| compound | case | method | remark | result |
|---|---|---|---|---|
| 5-layer stack of WSe2 in AbA BcB CaC AbA CaC stacking | stacking listed bottom to top, anions in uppercase | r2SCAN+rVV10 | not checked against measurements | mean on-site electrostatic potential of layer 2 with respect to that of layer 1 (layers labeled from the bottom) -40.2 mV; electron transfer into layer 2 from the underlying layer 1 1.34 ×10¹² cm⁻²; mean on-site electrostatic potential of layer 3 with respect to that of layer 2 (layers labeled from the bottom) -48.6 mV; electron transfer into layer 3 from the underlying layer 2 1.44 ×10¹² cm⁻²; mean on-site electrostatic potential of layer 4 with respect to that of layer 3 (layers labeled from the bottom) -47.7 mV; electron transfer into layer 4 from the underlying layer 3 1.46 ×10¹² cm⁻² |
| 5-layer stack of BN in Ab Bc Ca Ab Bc stacking | stacking listed bottom to top, anions in uppercase | rev-vdW-DF2 | not checked against measurements | mean on-site electrostatic potential of layer 2 with respect to that of layer 1 (layers labeled from the bottom) 163.0 mV; mean on-site electrostatic potential of layer 3 with respect to that of layer 2 (layers labeled from the bottom) 143.1 mV; mean on-site electrostatic potential of layer 4 with respect to that of layer 3 (layers labeled from the bottom) 140.1 mV; mean on-site electrostatic potential of layer 5 with respect to that of layer 4 (layers labeled from the bottom) 108.0 mV |